Calculations on the Au–c-BN(110) interface with r²SCAN with HSE06 band edges (remark: this method failed its lab check) yield an electron barrier of 2.54 eV and a hole barrier of 3.24 eV.
With r²SCAN+rVV10 with HSE06 band edges, we obtain for Pd₂Si(0001) (P6̄2m) on HfSe₂(0001) (P3̄m1) (remark: this method failed a lab check: a barrier's change between two metals on one substrate) an electron barrier of 0.18 eV and a hole barrier of 0.82 eV.
With r2SCAN, we obtain for Ni substituting for Mo at the MoSi₂(110)/Si(001) interface (1.12×10¹⁴ cm⁻²) (remark: another sort of site lies lower; an idealized interface; this method failed its lab check) an electron barrier of 0.69 eV and a hole barrier of 0.09 eV.
With r²SCAN+rVV10, we obtain for the Y(0001)–GaPO₄(011̄2) interface (remark: this method failed its lab check) a work of separation of 2.74 J/m², a work of adhesion (at most twice the metal's surface energy) of 2.42 J/m² and a contact angle of 0 degrees.
Calculations on I-42d ZnSnSb2(100) on F-43m AgI(100), fit 2 with HSE06 (remark: not checked against measurements) yield a valence offset (film less substrate) of 1.67 eV and a conduction offset (film less substrate) of -0.24 eV.
With r²SCAN+rVV10, we obtain for Ti₂C(100) (Fd3̄m) grown on HfIr₃(100) (Pm3̄m) a work of separation of 4.91 J/m², a shortest distance across of 2.05 Å and a contact potential of -1.35 eV.
With r²SCAN with HSE06 band edges, we obtain for a largely disordered IrSc gate electrode on Al₂O₃, with 7 interfacial O atoms per nm² (remark: a learned potential made the glass; doubtful) a hole barrier of 4.471 eV.
Calculations on PtSi on Si(110), with segregated H with r²SCAN with HSE06 band edges (remark: this method failed its lab check) yield an electron barrier of 0.69 eV and a hole barrier of 0.43 eV.
Calculations on HfGa3 on AlSb(110) with r2SCAN yield an interface energy of 1.08 J/m².
With r²SCAN+rVV10 with HSE06 band edges, we obtain for an AlSb(110) (F4̄3m)/Ag₃PO₄(110) (P4̄3n) junction a valence offset (film less substrate) of 1.50 eV and a conduction offset (film less substrate) of 1.29 eV.
With r²SCAN with HSE06 band edges, we obtain for a crystalline HfNbN₂ gate electrode on HfO₂, with 7 interfacial O atoms per nm² (remark: a learned potential made the glass; doubtful) a hole barrier of 3.187 eV.
Calculations on F-43m CuI(100) on I-42d CuInTe2(001), fit 3 with r²SCAN+rVV10 with dielectric-dependent hybrid r²SCAN band edges (remark: not checked against measurements) yield a valence offset (film less substrate) of -0.36 eV and a conduction offset (film less substrate) of 1.80 eV.
Calculations on a crystalline Ti₃Re gate electrode on ZrO₂ with r2SCAN (remark: a learned potential made the glass) yield a work function of the parted electrode of 4.130 eV and a unrelaxed work of separation of 4.458 J/m².
With r²SCAN+rVV10 with HSE06 band edges, we obtain for ZrRu(100) (Pm3̄m) on Tl₂PtCl₆(100) (Fm3̄m) (remark: this method failed a lab check: a barrier's change between two metals on one substrate) an electron barrier of 0.56 eV and a hole barrier of 2.00 eV.
Calculations on the ZrIr₂–c-BN(001) interface with r2SCAN yield an interface energy of 3.49 J/m².
Calculations on InP/In0.1875Al0.8125As on InP(110) with HSE06 with spin–orbit coupling yield an electron barrier from the first layer into the second of 0.521 eV, a hole barrier from the first layer into the second of -0.121 eV, a calculated first layer's gap of 1.384 eV and a calculated second layer's gap of 1.784 eV.